Simulation summary

- gas-phase dipolar dissociation e⁻ + Fe(CO)3 → Fe(CO)2⁻ + CO⁺ + e⁻: ωB97M-V//ωB97X-D3(BJ) (remark: not checked against measurements; a ground state's spin is unsure; spin-contaminated) 0 K thermochemical threshold energy 14.48 eV
- diamond (C), Li_i, net charge -1 per defect, number density 1 x 10^20/cm^3, scattering by free charge carriers excluded: HSE06 (partly with r2SCAN force constants) + T-matrix and Boltzmann transport (remark: the same calculation in r2SCAN missed its lab check on dopants that give free carriers; from a small supercell, whose images affect the defect strongly) reduction in lattice thermal conductivity at room temperature 62 %, defect contribution to the thermal resistivity at room temperature 0.63 m K/kW
- aqueous cleavage of the Si-Si bond of Si(SiH3)(PH2)(OH)-SiH3 (a cluster model of silicon with phosphorus) by OH⁻, associative pathway, 3 additional explicit waters, etchant concentration 1 mol/L: DLPNO-CCSD(T)/CBS//B3LYP-D4 plus ωB97M-V/SMD solvation (remark: this method missed its lab check; the change with temperature is unreliable) log10(k_Eyring/s⁻¹) per bond at 80 °C with 1 mol/L etchant 2.3
- oxidation of the Si-Si linkage in Si(OH)3-SiH3 (a molecular model of silicon) in aqueous media with H2O2 as the oxidant, stepwise oxidation mechanism, 6 additional explicit waters, etchant concentration 1 mol/L: ωB97M-V/SMD//B3LYP-D4 (remark: this method missed its lab check) contribution of the gas-phase electronic energy to Δ‡G at T = 25 °C -6.5 kJ mol⁻¹, continuum solvation term of the activation Gibbs energy ΔG‡ at 25 °C 36.8 kJ mol⁻¹, zero-point energy contribution to the Gibbs free energy of activation at 25 °C 5.4 kJ mol⁻¹, thermal enthalpy component of the free energy barrier at 25 °C -4.5 kJ mol⁻¹, -TΔS term in the Gibbs free energy barrier at 25 °C 63.3 kJ mol⁻¹
- short-circuited Pt(001)/PbTiO3(001)/Pt(001) capacitor with a tetragonal P4mm film, 17 cation planes thick, ending in TiO2, fcc Pt strained to fit the film, abrupt single-domain model, with Sn in place of all the outermost cations at its top interface, at the bottom electrode: RPBE on r2SCAN+rVV10 geometries (remark: the same calculation in r2SCAN+rVV10 missed its lab check; carriers spilled into the film in r2SCAN+rVV10, so barriers and fields reflect a pinned band edge, not the interface; includes any change in the interface's bonding) ferroelectric modulation of the electron barrier height (polarisation away from minus towards the electrode) 0.67 eV
- cubic NiAl [Pm-3m], H atoms randomly occupying interstitial sites, concentration of 2.8 per 100 host sites: LDA on PBEsol geometries N(EF) 0.35 states/(eV atom)
- alpha-SnO, V_O, charge +2, atom: O with 4 Sn at 2.16 to 2.42 Å, 2.5 Å from the defect: HSE06 ΔSCF on r2SCAN geometries (remark: such values missed their lab check) O 1s core-level shift relative to the perfect crystal 0.39 eV
- a-Al2O3 with an OH site density of 7.2 sites/nm², bis(ethylcyclopentadienyl)ruthenium adsorbed on a full inhibitor layer of butylphosphonic acid (bound by BuPO3H2 + OH* → PC4H10O3* + H2O; 5.4 per nm²), less one molecule per cell,, at a gas pressure of 10 Pa, in a 1.11 nm² simulation cell: transition-state theory on r2SCAN+rVV10 (remark: not checked against measurements; one patch of a glass that a learned potential made; the reference layer relaxed to a lower form; the slab has a lower form; with estimated vibrations) common logarithm of the fraction of sites occupied by the intact molecule at equilibrium at 250 °C, disregarding reactions -7.0
- Ta solute at the (11-24)[1-100] STGB in hcp Ru, solute in place of Ru, solute density per area 3.1 nm⁻²: LAK + Landauer transport (remark: the same calculation in r2SCAN missed its lab check on pure metals' clean boundaries; may not be converged) change in specific resistance relative to the clean grain boundary -0.003 fΩ m², area-normalized resistance 0.746 fΩ m², mean electron reflectance 56.9 %, Landauer G/A 0.7626 ×10¹⁵ S/m²
- freestanding (101)-oriented tetragonal ZrO2 (P42/nmc) thin film with a thickness of 5 cation layers, indexed to lattice parameters 3.6, 3.6 and 5.2 Å, peroxo groups on both faces, from 4 added O per 45 Å² cell on each: r2SCAN+rVV10 (remark: not checked against measurements) longitudinal surface stress along the 7.19 Å edge of the surface cell (negative if compressive) -2.52 N/m, surface stress in the in-plane direction orthogonal to the 7.19 Å edge of the surface cell (positive values tensile) -0.13 N/m, magnitude of the shear component of the surface stress along the 7.19 Å axis 0.11 N/m
- free pair of neutral iron and rhodium atoms, lowest-energy spin-unrestricted solution found: scalar-relativistic r2SCAN ⟨S²⟩ at 0.6 Å 0.77, ⟨S²⟩ at 0.7 Å 3.80, ⟨S²⟩ at 0.8 Å 3.84, ⟨S²⟩ at 0.9 Å 3.89, ⟨S²⟩ at 1 Å 0.85, ⟨S²⟩ at 1.1 Å 0.76
- TiF* decomposition to Ti* and F* over the silicon-terminated (021) facet of C49 TiSi2 (indexed with a < c < b): r2SCAN+rVV10//rev-vdW-DF2 (remark: the same calculation in rev-vdW-DF2 missed its lab check) activation energy from the adsorbed reactant 1.05 eV
- silicon (space group Fd-3m) with a substitutional boron concentration of 1.5×10²¹ atoms/cm³ (3.12 at.%), neutral dopants on a regular lattice, r2SCAN cell of the dopant-free crystal, SOC off: HSE06 on r2SCAN geometries (remark: this method missed its lab check) optical hole mass with EF shifted rigidly in the undoped host bands to give the same hole count 0.394 m_e, unscreened free-carrier plasma energy from rigid emptying of the undoped host's valence bands to the same hole concentration 2.33 eV
- amorphous In-Ga oxide (In:Ga = 1:1), O atom (neighbours Ga at 1.88 Å (which has 4 O), Ga at 1.90 Å (4 O), In at 2.09 Å (5 O); 2.52 Å from the defect) at interstitial H (charge -1; as H on metal; nearest metals Ga at 1.6 Å, In at 1.9 Å, Ga at 2.7 Å, In at 2.9 Å and Ga at 3.0 Å): r2SCAN (remark: not checked against measurements; a learned potential made the glass; usually not the lowest form at this charge; without the cell's charged background, about 0.2 eV higher per unit of positive charge; with the core hole its sign may differ) initial-state oxygen 1s core-electron binding energy minus its mean value in the film without defects 0.18 eV, initial-state O 1s core-level shift (CLS) from the same atom's binding energy in the pristine structure -0.28 eV
- amorphous In-Ga mixed oxide with a molar In-to-Ga ratio of 2:1, Ga atom (bonded to 6 O; 3.77 Å from the defect) at interstitial H (charge -1; as a hydroxyl; nearest metals Ga at 2.3 Å, In at 2.6 Å, Ga at 2.7 Å, In at 3.0 Å and Ga at 3.5 Å): r2SCAN (remark: such values missed their lab check; a learned potential made the glass; it may ionize in a larger cell; metals trap two of the electrons, and in HSE06 such forms are almost never as stable as charge +1; includes a lasting rearrangement of the glass) ⁷¹Ga quadrupole coupling constant (C_Q) 9.3 MHz, electric-field-gradient (EFG) asymmetry η 0.45
- interstitial F atom in a stack of amorphous SiO2 between two Ru(0001) electrodes, with 1.1 excess O atoms per nm², N = 10.5×10¹³ cm⁻², 1.7 Å from the electrode's outermost plane at interface 1: r2SCAN (remark: one site in one model; not checked against measurements) E^f at EF of the metal electrode, vs. F2 molecules -3.37 eV
- amorphous In-Ga-Zn-O (In:Ga:Zn = 1:1:2), 16 O atoms (those within 4 Å of the defect) at an O vacancy holding two H (charge 0; as two H on metals; the missing O was bonded to 2 In and 2 Zn; nearest metals Zn at 2.1 Å, Zn at 2.2 Å, In at 2.2 Å, In at 2.5 Å and Zn at 3.5 Å): r2SCAN (remark: not checked against measurements; a learned potential made the glass) mean O 1s binding energy shift in the initial-state approximation, relative to the same atoms without the defect 0.02 eV
- HfO2 (polar orthorhombic, No. 29) doped with Ta on 12.5% of cation sites and N on 6.25% of anion sites, σ = 0, single SQS configuration, Hf28Ta4O60N4: r2SCAN+rVV10 (remark: not checked against measurements) a 5.220 angstrom, b-axis lattice constant 4.999 angstrom, cell parameter c 5.038 angstrom
- polar dissociation of an isolated NbOBr3 molecule to NbBr3⁺ and O⁻ by electron impact: ωB97M-V//ωB97X-D3(BJ) (remark: not checked against measurements) 0 K thermochemical threshold energy 13.71 eV
- CoCl2(10-14) surface, reaction Co* + 2 Cl* + THF(g) → Co vacancy + CoCl2(THF)(g) at a top Co atom (originally bonded to 5 Cl), 1.49 nm² slab cell: rev-vdW-DF2//r2SCAN+rVV10 (remark: not checked against measurements) ΔE_overall per atom removed 1.23 eV
- Hf0.5Zr0.5O2 (polar orthorhombic Pca2₁) doped with Y on 6.25% of the cation sublattice and charge-balanced by vacancies on 1.56% of O sites, fully relaxed, one Hf15Zr15Y2O63 special quasirandom structure (SQS), single-domain, x_1 along the long axis and x_3 along P, with P referenced to fluorite: PBEsol (remark: not checked against measurements) stiffness matrix element C44 81 GPa, stiffness matrix element C55 77 GPa, stiffness matrix element C66 112 GPa
- monoclinic HfO2(001) after amination, with 3.8 bridging NH2 and 3.8 bridging OH per nm², etch step *Hf + *OH + HCl(g) + H2O(g) → *Hf-Cl + H2O(g) + H2O(g) (HCl turning OH into H2O, with H2O as the proton's relay), 1.06 nm² slab cell: r2SCAN+rVV10 (remark: other bonds change too; the surface is metastable, as it has a lower form) ZPVE correction to ΔE_rxn (separated products relative to separated reactants) 0.03 eV
- gas-phase dissociative electron attachment e⁻ + TaCl2(OEt) → TaCl(OEt) + Cl⁻: CCSD(T)//ωB97X-D3(BJ) (remark: not checked against measurements; a ground state's spin is unsure) 0 K thermochemical threshold energy 1.22 eV
- gas-phase dissociative electron attachment e⁻ + Se(OH)(OiPr) → Se(OiPr) + OH⁻: B2GP-PLYP-D3(BJ)//ωB97X-D3(BJ) (remark: not checked against measurements) 0 K thermochemical threshold energy 1.04 eV
- wurtzite AlN, As_N, charge state +1, 1 unpaired electron, free-carrier scattering neglected, defect concentration 1 × 10²⁰ cm⁻³, T = 300 K, RTA: r2SCAN + T-matrix and Boltzmann transport (remark: this method missed its lab check on dopants that give free carriers; the defect's scattering is probably a little low; leaves out scattering by the defect's spin or reorientation) cut-off frequency below which phonon modes account for 50% of the lattice heat conduction 4.5 THz, phonon mean free path at 50% cumulative thermal conductivity 81 nm
- water attack on cluster-modeled GeO2 (Ge(OH)3-OGe(OH)3) with Ge-O bond rupture in aqueous solution, +3 explicit H2O, pure H2O, associative: B3LYP-D4/C-PCM (remark: this method missed its lab check) free energy rise between the two structures that determine the ωB97M-V barrier (25 °C) 39.9 kJ mol⁻¹
- gas-phase reaction AlH2(NMe2) → AlH3 + MeN=CH2: transition-state theory on r2SCAN-D4//PBE0-D3(BJ) (remark: not checked against measurements; the saddle lies below the separated products) log10(k∞/s⁻¹) at 200 °C -3.9, log10(k∞/s⁻¹) at 300 °C -0.1, log10(k∞/s⁻¹) at 400 °C 2.2
- a perfect crystal of bcc Mo, pulled normal to (321) at 0 K with the lateral lattice held and no shear, in its smallest cell, which allows no slip, tension positive: r2SCAN normal stress σ at a strain of 18% 39.8 GPa, normal stress σ at a strain of 21% 41.8 GPa, normal stress σ at a strain of 24% 43.2 GPa, normal stress σ at a strain of 27% 44.0 GPa, normal stress σ at a strain of 30% 44.4 GPa, normal stress σ at a strain of 33% 44.6 GPa
- Ti substituting for Co at the coincidence interface of Si-terminated CoSi2(111) with β-Si3N4(0001), solute coverage 1 atom per 0.49 nm², 4:1 coincidence cell, 0° rotation, Si3N4 strained -1.2% and -1.2%: RPBE (remark: not checked against measurements; an idealized interface, with no sites tried inside the Si3N4) segregation energy at the most stable site, relative to a substitutional site in bulk CoSi2 (negative = favorable segregation) -0.46 eV
- Cu-doped Σ7 (321)[-111] symmetric tilt grain boundary of fcc Rh, number of solute atoms per unit GB area = 1.23 nm⁻²: RPBE (remark: the same calculation in r2SCAN missed its lab check) lowest segregation energy E_seg,min with respect to the most stable solute site in bulk Rh (negative if bound) -0.18 eV
- neutral loss of SiH3 on electron ionization of gas-phase Hf(SiH3)4 (giving rearranged Hf(SiH3)3⁺ + 2e⁻): B2GP-PLYP-D3(BJ)//ωB97X-D3(BJ) (remark: not checked against measurements) 0 K thermochemical threshold energy 9.20 eV
- SiCl2 adsorbed on Si-terminated CoSi2(111): rev-vdW-DF2 (remark: this method missed its lab check on binding energies) harmonic Gibbs free energy of adsorption at 10 Pa and 200 °C -0.94 eV, harmonic Gibbs free energy of adsorption at 10 Pa and 300 °C -0.68 eV, harmonic Gibbs free energy of adsorption at 10 Pa and 400 °C -0.43 eV